First-principles data

We ran DFT-PBE on Hf$_{2}$Ta$_{3}$C$_{5}$ [C2/m] and found that its density of states N(E) averaged over approximately E$_{F}$ ± 0.4 eV is 0.277 states/eV per atom.

When the V$_{Pt}^{0}$ defect in RhPt [P4/mmm] (32-atom cell) is calculated with DFT-PBE, the density of states N(E) averaged over approximately E$_{F}$ ± 0.4 eV is 1.618 states/eV per atom.

When the Au$_{Cu}$ defect in AgCuSn [I4/mmm] (10% Au) is calculated with PBE+D3, the density of states N(E) averaged over approximately E$_{F}$ ± 0.4 eV is 0.325 states/eV per atom.

When Zn substituting for Si in fluorite-type CoSi2 [Fm-3m] (1 in 16) is calculated with DFT (LDA), the density of states N(E) averaged over approximately E$_{F}$ ± 0.4 eV is 0.430 states/eV per atom.

We ran DFT-PBE on TiNb$_{2}$Mo$_{5}$ [Cm] (under -2.4% of biaxial strain in the (001) plane (on the ordered crystal's own axes)) and found that its density of states N(E) averaged over approximately E$_{F}$ ± 0.4 eV is 0.699 states/eV per atom.

We ran DFT-PBE on the Al$_{Zn}$ defect in β′-AuZn (1 in 16) and found that its density of states N(E) averaged over approximately E$_{F}$ ± 0.4 eV is 0.240 states/eV per atom.

When the Cl$_{N}$ defect in rock-salt titanium mononitride [Fm$\bar{3}$m] (1 in 16) is calculated with LDA (VWN) (remark: doubtful: the k-mesh, or the interpolation on it, may be too coarse), the density of states N(E) averaged over approximately E$_{F}$ ± 0.4 eV is 0.400 states/eV per atom.

When the Nb$_{Zr}$ defect (site 2 of 3) in HfZr$_{2}$N$_{3}$ [P$\bar{3}$m1] (8.33% Nb) is calculated with DFT-r2SCAN, the density of states N(E) averaged over approximately E$_{F}$ ± 0.4 eV is 0.310 states/eV per atom.

When Ga3AsSb2 [P3m1] (under +3% of biaxial strain in the (0001) plane ({111} on the underlying cubic axes)) is calculated with rSCAN (remark: doubtful), the density of states N(E) averaged over approximately E$_{F}$ ± 0.4 eV is 0.037 states/eV per atom.

When Hf2Al3NbC6 [C2] is calculated with optB88-vdW, the density of states N(E) averaged over approximately E$_{F}$ ± 0.4 eV is 0.411 states/eV per atom.

We ran DFT-PBEsol on the P$_{N}$ defect in molybdenum mononitride (MoN) [P6$_{3}$/mmc] (1 in 16) and found that its density of states N(E) averaged over approximately E$_{F}$ ± 0.4 eV is 0.426 states/eV per atom.

We ran GFN1-xTB (tight binding) on the Bi$_{Ge}$ defect in GeSi$_{4}$C [P3m1] (1 in 4) and found that its density of states N(E) averaged over approximately E$_{F}$ ± 0.4 eV is 0.187 states/eV per atom.

When 1T'-tantalum ditelluride [C2/m] is calculated with DFT-PBEsol, the density of states N(E) averaged over approximately E$_{F}$ ± 0.4 eV is 0.367 states/eV per atom.

When TaMoS$_{2}$Se$_{2}$ [P3m1] is calculated with PBE+D3(BJ), the density of states N(E) averaged over approximately E$_{F}$ ± 0.4 eV is 0.354 states/eV per atom.

We ran DFT-PBE on Ni$_{4}$AgZn$_{5}$ [P4/mmm] and found that its density of states N(E) averaged over approximately E$_{F}$ ± 0.4 eV is 0.383 states/eV per atom.

We ran DFT-r2SCAN on the Ge$_{As}$ defect (next to 4 Al) in GaAl$_{5}$N$_{3}$As$_{3}$ [P3m1] (1 in 12) and found that its density of states N(E) averaged over approximately E$_{F}$ ± 0.4 eV is 0.090 states/eV per atom.